Simulation summary

[r2SCAN+rVV10] K2CuCl5 (100) (I4mm, no. 107): specific surface energy = 0.26 J m⁻²